Calculated properties

At the HSE06+D3(BJ) level, NbWMoS6 (space group Cm) shows a density of states within about 0.4 eV of the Fermi energy of 0.218 states/eV per atom and a mixing energy relative to W2MoS6 and Nb2MoS6 in the Cm structure of 10.47 meV/atom. At the r2SCAN+SOC level, lanthanum disilicide (space group P6/mmm) shows a density of states within about 0.4 eV of the Fermi energy of 0.590 states/eV per atom. According to r²SCAN, Sc3ZrTi2Co6 (space group Cmmm) (remark: doubtful) has a density of states within about 0.4 eV of the Fermi energy of 0.405 states/eV per atom, a spin polarization P close to the Fermi level of 53.08 %, a maximum phonon frequency at Γ (simulation cell) of 301.4 cm^-1, a highest spin moment of any atom of 1.279 Bohr magnetons and a mixing energy relative to ScTiCo2 and ScZrCo2 in the P4/mmm structure of 10.56 meV/atom. According to r2SCAN+SOC, Ag2Pd2AuSn (space group P1) has a density of states within about 0.4 eV of the Fermi energy of 0.317 states/eV per atom and a mixing energy relative to Ag4AuSn and Pd4AuSn in the C2 structure of -31.44 meV/atom. According to GGA-PBEsol, La6As2SbBi3 (space group C2/m) (at 6 GPa) has a density of states within about 0.4 eV of the Fermi energy of 0.248 states/eV per atom. According to HSE, Ti4Ir3PtGe4 (space group P-43m) has a density of states within about 0.4 eV of the Fermi energy of 0.814 states/eV per atom. According to rVV10, HfTi4Se10 (space group P-3m1) has a density of states within about 0.4 eV of the Fermi energy of 0.383 states/eV per atom. At the r²SCAN level, Cd5Sn3Se8 (space group R-3m) (+3% biaxial strain in (0001), no Poisson relaxation) shows a density of states within about 0.4 eV of the Fermi energy of 0.145 states/eV per atom, an energy difference ΔE with respect to the unstrained lattice of 18.34 meV/atom and a mean in-plane normal stress in the tension-positive convention of 3.736 GPa. According to vdW-DF2, Ba3SrPt4Ni4 (space group Pmm2) has a density of states within about 0.4 eV of the Fermi energy of 0.761 states/eV per atom and a mixing energy relative to SrPtNi and BaPtNi in the Imma structure of 6.467 meV/atom. At the GGA-PBEsol level, Sm3YO4Br4 (space group I4mm) shows a density of states within about 0.4 eV of the Fermi energy of 1.604 states/eV per atom, a spin polarization P close to the Fermi level of 100 %, a highest spin moment of any atom of 4.956 Bohr magnetons and a mixing energy relative to SmOBr and YOBr in the P4/nmm structure of 11.57 meV/atom. At the GGA-PBEsol level, Sc3SiSe2 (space group Immm) (remark: doubtful: it relaxed to a cell whose proportions differ from the given one's by over 8%) shows a density of states within about 0.4 eV of the Fermi energy of 0.353 states/eV per atom. At the GGA-PBEsol level, Sn3GeSi2 (space group P-1) (remark: doubtful: it relaxed to a cell whose proportions differ from the given one's by over 8%) shows a density of states within about 0.4 eV of the Fermi energy of 0.102 states/eV per atom, a maximum phonon frequency at Γ (simulation cell) of 398.5 cm^-1 and a mixing energy relative to Ge2Si and Sn2Si in the Imma structure of 9.417 meV/atom.